Calculated properties

Crystal	Method	Remark	Result
orthorhombic InI (010)/cubic BaF2 (110) junction	r²SCAN+rVV10	-	ideal work of separation (W_sep) 0.325 J m⁻²; minimum interfacial distance 2.42 Å; interface dipole (ID) 1.22 eV
B2 PrMg (100)/rhombohedral La4Ti3O12 (10-14) junction, lattice match 2	r²SCAN+rVV10	this method failed a lab check: work of separation	ideal work of separation (W_sep) 1.58 J m⁻²
I41/amd Sn(110) on I41/a SrZnF4(101)	r²SCAN+rVV10 with HSE06 band edges	this method failed a lab check: a barrier's change between two metals on one substrate	Schottky barrier Φn 2.61 eV; Schottky barrier Φp 5.05 eV
Fd-3m Si(100) on I41/amd In2S3(001)	r²SCAN+rVV10 with HSE06 band edges	-	valence band lineup (Si measured from In2S3) 1.58 eV; conduction band lineup (Si measured from In2S3) 0.766 eV